caesium dihydrogen phosphate (space group P2$_1$/m), Si$_{\mathrm{P}}$ defect, 1 in every 4 substituted; PBE+D3 (remark: doubtful: it includes the strain energy of another functional's geometry); substitutional energy 0.98 eV